Computed values

Crystal; Space group; Case; Theory; Result
Te3As4; R-3m; -; rev-vdW-DF2; volume 26 Å³ per atom
A-type yttria; -; under uniaxial strain of -2.4% in the [1-100] direction; DFT-HSE06; mean transverse strain 1.150 %
KCN (potassium cyanide); R3m; -; DFT-r2SCAN; hole mass (harmonic mean over directions) 3.520 m_e
FeRbO6I; P312; 20 GPa; DFT-HSE06; "density 5.464 g/cm³; mean distance to the nearest neighbour 1.910 Å; shortest distance from Fe to its first shell of neighbours 1.833 Å; longest distance from Fe to its first shell of neighbours 1.833 Å; change in volume -20.57 %"
Sn2SrBa2O7; I4/mmm; 10 GPa; DFT-HSE06; volume 14 Å³ per atom
C10H2CuF12O4; P-1; -; optPBE-vdW; magnetic moment 0.0 μB per atom
Mg4Ba4AsP3O2; Amm2; (010) in-plane biaxial strain of -3%; DFT-PBEsol; mean in-plane stress, positive in tension -4.523 GPa
AgAlSnS4; C2; -; DFT-r2SCAN; electron effective mass 0.34 electron masses